Calculated properties

DD-PBE0 predicts that chalcopyrite silver thioaluminate (biaxial ε∥ = +2.4%, (001) plane) has a calculated minimum direct energy gap of 3.225 eV. In the lab, unstrained AgAlS2 (chalcopyrite, I-42d) shows a band gap of 3.13 eV. SCAN+rVV10 predicts that Ga5PAs3Sb (space group Imm2) has a calculated minimum direct energy gap of 0.512 eV.